{"compound": "Ba2Cu3NaS5", "space_group": "C2/m", "system": "on the r2SCAN structure", "method": "hybrid DFT (HSE06)", "theoretical least direct gap [eV]": 2.07}